DFT results

A C atom (in C3H6O2; bonded to 2 H and 2 C) of reacted EtCOOH (turned into C4H9O2 (with CH3 from the slab, on Si)) on α-cristobalite SiO2(101) with OSiMe3 and OH coverages of 2.4 and 2.4 nm⁻² (adsorbate coverage of 0.61 per nm²) was studied in HSE06 ΔSCF on r2SCAN+rVV10 geometries (remark: not checked against measurements; one of several forms of this termination; other products may be lower), where its core-level C 1s binding-energy shift (relative to C bonded to 2 H and 2 C in gaseous EtCOOH) equals -2.03 eV.